{"compound": "H interstitial in amorphous In-Ga-Sn-O (In:Ga:Sn = 4:1:1)", "system": "averaged across sites", "method": "DD-PBE0", "remark": "a learned potential made the glass; not checked against measurements; some of its traps are shallow in r2SCAN, and may ionise in a larger cell", "E(OH beside 2 trapped e⁻) − E(hydride) at charge -1 [eV]": -0.62}
{"compound": "interstitial H in non-crystalline SnO2", "system": "averaged across sites", "method": "HISS", "remark": "a learned potential made the glass; not checked against measurements; some of its traps are shallow in r2SCAN, and may ionise in a larger cell", "E(OH beside 2 trapped e⁻) − E(hydride) at charge -1 [eV]": -1.18}
{"compound": "H interstitial in amorphous In-W-O (In:W = 5:1)", "system": "averaged across sites", "method": "HSE06 (relaxed in HSE06)", "remark": "a learned potential made the glass; not checked against measurements", "E(OH beside 2 trapped e⁻) − E(hydride) at charge -1 [eV]": -0.82}